compound & symmetry & functional & remark & energy of mixing from LaAg2AlIn and LaAg2CdIn in the P4/mmm structure [meV/atom] \\
\hline
La2Ag4AlCdIn2 & P4mm & GGA-PBEsol & doubtful: the cell and its end members may not have kept one structure & 1.982 \\